DFT results

When Zn2Ga2N2SO in Pm, #6 is calculated with vdW-DF-C09, the electron effective mass is 0.13 electron masses.
We ran GGA-PBEsol on PbHg2ZnTe4 in R3m, #160 (remark: doubtful: the gap is so narrow that the bands may be inverted) and found that its electron effective mass is 0.07 electron masses.
When SrY2H8 in P4/mmm is calculated with HSE, the electron effective mass is 0.57 electron masses.
We ran mBEEF on ScY6GaN8 in P3m1, #156 and found that its electron effective mass is 0.61 electron masses.
When α-elemental boron in R-3m, #166 is calculated with optB88-vdW (remark: doubtful), the electron effective mass is 1.59 electron masses. In experiments on B (β-rhombohedral, R-3m), the electron mass is 4.5 m_e.
When BaSrYNbO6 in I-4, #82 is calculated with HSE (remark: doubtful), the electron effective mass is 0.82 electron masses.
When K2SrPbI6 in Fm-3m (on the lattice of K2CaPbI6) is calculated with GGA-PBEsol (remark: doubtful), the electron effective mass is 0.41 electron masses.
When elemental sulfur (S) in P21/c, #14 (at 4 gigapascals) is calculated with r²SCAN+D3(BJ) (remark: doubtful), the electron effective mass is 1.11 electron masses.
We ran r²SCAN on CuInW2O8 in C2/c, #15 and found that its electron effective mass is 1.51 electron masses.
We ran SCAN on Be2Zn3Se2Te3 in R3m, #160 and found that its electron effective mass is 0.18 electron masses.
We ran rVV10 on C6Br4O6Ru2 in C2/m (+3.6% shear strain between [100] and [010]) (remark: doubtful) and found that its electron effective mass is 3.30 electron masses.
We ran r²SCAN on lutetium sesquiselenide (Lu2Se3) in R-3, #148 (with the lattice vectors of Sc2Se3) and found that its electron effective mass is 0.49 electron masses.
When Ga7AlTe3Se5 in P3m1, #156 is calculated with rev-vdW-DF2, the electron effective mass is 0.08 electron masses.
When PbGe2F6 in C2/m, #12 is calculated with GLLB-SC, the electron effective mass is 0.91 electron masses.
When zinc aluminum selenide (ZnAl2Se4) in R-3m, #166 (under biaxial strain of +3% in the (0001) plane, other dimensions fixed) is calculated with HSE06+D3, the electron effective mass is 0.18 electron masses.
When Pb5H10N2Te2 in C2/c, #15 (at 6 gigapascals) is calculated with r²SCAN+rVV10+SOC, the electron effective mass is 0.59 electron masses.